Computed values

BaAu2Zn5 (Immm) was studied in r2SCAN, where its field gradient Vzz (Ba) equals 9.30 ×10²¹ V/m², its field gradient's asymmetry (Ba) equals 0.46, its quadrupole coupling size (Ba) equals 53.1 MHz and its highest NQR line (Ba) equals 27.4 MHz.
Within r²SCAN+rVV10, Tl2MgGeCl6 (R-3) is found to have a field gradient Vzz (Tl) of 4.66 ×10²¹ V/m², a field gradient's asymmetry (Tl) of 0.00, a field gradient Vzz (Mg) of 0.101 ×10²¹ V/m², a field gradient's asymmetry (Mg) of 0.00, a quadrupole coupling size (Mg) of 0.486 MHz and a highest NQR line (Mg) of 0.146 MHz.
Within r²SCAN+rVV10, K2BiCrSe4 (P2/m, no. 10) is found to have a field gradient Vzz (Bi) of 2.83 ×10²¹ V/m², a field gradient's asymmetry (Bi) of 0.41, a quadrupole coupling size (Bi) of 28.8 MHz, a highest NQR line (Bi) of 4.74 MHz, a field gradient Vzz (Cr) of -0.88 ×10²¹ V/m² and a field gradient's asymmetry (Cr) of 0.90.
C3H10NBr (P21/m) was studied in r²SCAN+rVV10, where its field gradient Vzz (N) equals -2.37 ×10²¹ V/m², its field gradient's asymmetry (N) equals 0.02, its quadrupole coupling size (N) equals 1.17 MHz, its highest NQR line (N) equals 0.883 MHz, its field gradient Vzz (Br) equals 5.82 ×10²¹ V/m² and its field gradient's asymmetry (Br) equals 0.10.
Within r²SCAN+rVV10, AlICl6 (P21, no. 4) is found to have a field gradient Vzz (Al) of -1.84 ×10²¹ V/m², a field gradient's asymmetry (Al) of 0.73, a quadrupole coupling size (Al) of 6.52 MHz, a highest NQR line (Al) of 1.80 MHz, a field gradient Vzz (I) of -177 ×10²¹ V/m² and a field gradient's asymmetry (I) of 0.11.
Within r²SCAN+rVV10, Rh2Se (Cmcm, no. 63) is found to have a field gradient Vzz (Se) of -11.7 ×10²¹ V/m² and a field gradient's asymmetry (Se) of 0.24.
Within r2SCAN, Y2(SeO3)3 (P63/m, no. 176) is found to have a field gradient Vzz (Y) of -1.53 ×10²¹ V/m², a field gradient's asymmetry (Y) of 0.00, a field gradient Vzz (Se) of -36.5 ×10²¹ V/m² and a field gradient's asymmetry (Se) of 0.04.
Within r2SCAN, ScNi9Al2 (P4/mmm, no. 123) is found to have a field gradient Vzz (Sc) of 0.31 ×10²¹ V/m², a field gradient's asymmetry (Sc) of 0.00, a quadrupole coupling size (Sc) of 1.64 MHz, a highest NQR line (Sc) of 0.352 MHz, a field gradient Vzz (Al) of -0.11 ×10²¹ V/m² and a field gradient's asymmetry (Al) of 0.00.
SrNF (C2/m) was studied in r2SCAN, where its field gradient Vzz (Sr) equals -3.89 ×10²¹ V/m², its field gradient's asymmetry (Sr) equals 0.54, its quadrupole coupling size (Sr) equals 28.7 MHz, its highest NQR line (Sr) equals 4.66 MHz, its field gradient Vzz (N) equals 0.29 ×10²¹ V/m² and its field gradient's asymmetry (N) equals 0.67.
CrSbO4 (I41md, no. 109) was studied in r²SCAN+U, where its field gradient Vzz (Cr) equals -1.84 ×10²¹ V/m², its field gradient's asymmetry (Cr) equals 0.97, its quadrupole coupling size (Cr) equals 6.68 MHz, its highest NQR line (Cr) equals 3.83 MHz, its field gradient Vzz (Sb) equals -6.29 ×10²¹ V/m² and its field gradient's asymmetry (Sb) equals 0.92.
Zr6Zn5Sn (Immm) was studied in r2SCAN, where its field gradient Vzz (Sn) equals -10.9 ×10²¹ V/m² and its field gradient's asymmetry (Sn) equals 0.21.
Within r2SCAN, Co5InGa4 (P4/mmm) is found to have a field gradient Vzz (In) of -1.74 ×10²¹ V/m², a field gradient's asymmetry (In) of 0.05, a quadrupole coupling size (In) of 32.5 MHz and a highest NQR line (In) of 5.41 MHz.
Within r²SCAN+rVV10, LiBaInSb2 (I-4m2, no. 119) is found to have a field gradient Vzz (Sb) of -24.8 ×10²¹ V/m², a field gradient's asymmetry (Sb) of 0.20, a quadrupole coupling size (Sb) of 325 MHz and a highest NQR line (Sb) of 96.8 MHz.
W2Rh9Ga (P4/mmm, no. 123) was studied in r2SCAN, where its field gradient Vzz (W) equals 1.23 ×10²¹ V/m², its field gradient's asymmetry (W) equals 0.00, its field gradient Vzz (Ga) equals 1.45 ×10²¹ V/m², its field gradient's asymmetry (Ga) equals 0.00, its quadrupole coupling size (Ga) equals 5.97 MHz and its highest NQR line (Ga) equals 2.99 MHz.
Within r²SCAN+rVV10, Sr2InPbP (P21/m) is found to have a field gradient Vzz (P) of 5.48 ×10²¹ V/m² and a field gradient's asymmetry (P) of 0.42.
Within r²SCAN+rVV10, TlSrO2Br (P21/m) is found to have a field gradient Vzz (Tl) of -57.5 ×10²¹ V/m², a field gradient's asymmetry (Tl) of 0.48, a field gradient Vzz (Sr) of 4.99 ×10²¹ V/m², a field gradient's asymmetry (Sr) of 0.28, a quadrupole coupling size (Sr) of 36.8 MHz and a highest NQR line (Sr) of 6.09 MHz.
RhSi4As4 (P1) was studied in r2SCAN, where its field gradient Vzz (Rh) equals -1.93 ×10²¹ V/m² and its field gradient's asymmetry (Rh) equals 0.95.
Within r2SCAN, Sr6NbO8 (Fm-3m, no. 225) is found to have a field gradient Vzz (Sr) of 8.78 ×10²¹ V/m², a field gradient's asymmetry (Sr) of 0.56, a quadrupole coupling size (Sr) of 64.7 MHz, a highest NQR line (Sr) of 10.5 MHz, a field gradient Vzz (Nb) of 4.44 ×10²¹ V/m² and a field gradient's asymmetry (Nb) of 0.01.
Within r²SCAN+rVV10, LiAgCaBr4 (Imma) is found to have a field gradient Vzz (Ca) of -0.89 ×10²¹ V/m², a field gradient's asymmetry (Ca) of 0.54, a quadrupole coupling size (Ca) of 0.881 MHz and a highest NQR line (Ca) of 0.183 MHz.
Ag2Nb4O11 (R-3c, no. 167) was studied in r2SCAN, where its field gradient Vzz (Ag) equals 1.79 ×10²¹ V/m² and its field gradient's asymmetry (Ag) equals 0.00.
Within r2SCAN, SrPdIn (C2/m) is found to have a field gradient Vzz (Sr) of -4.10 ×10²¹ V/m², a field gradient's asymmetry (Sr) of 0.01, a quadrupole coupling size (Sr) of 30.2 MHz, a highest NQR line (Sr) of 5.04 MHz, a field gradient Vzz (Pd) of 11.5 ×10²¹ V/m² and a field gradient's asymmetry (Pd) of 0.14.
Within r²SCAN+rVV10, BaCdS2 (Pnma, no. 62) is found to have a field gradient Vzz (Ba) of 4.13 ×10²¹ V/m², a field gradient's asymmetry (Ba) of 0.55, a quadrupole coupling size (Ba) of 23.6 MHz, a highest NQR line (Ba) of 12.4 MHz, a field gradient Vzz (Cd) of 11.9 ×10²¹ V/m² and a field gradient's asymmetry (Cd) of 0.47.
Within r2SCAN, YNiP2 (P4/nmm, no. 129) is found to have a field gradient Vzz (Y) of -1.96 ×10²¹ V/m², a field gradient's asymmetry (Y) of 0.00, a field gradient Vzz (Ni) of 2.78 ×10²¹ V/m², a field gradient's asymmetry (Ni) of 0.00, a quadrupole coupling size (Ni) of 10.9 MHz and a highest NQR line (Ni) of 5.44 MHz.
Pd2AgTl (P4/mmm, no. 123) was studied in r2SCAN, where its field gradient Vzz (Tl) equals -5.84 ×10²¹ V/m² and its field gradient's asymmetry (Tl) equals 0.00.